Computed values

PET-MAD run on (01-12)-oriented NiInSn surface (R-3m) finished: MLIP energy of adjacent coadsorbed H2 fragments (MLIP-relaxed structures) = -0.05 eV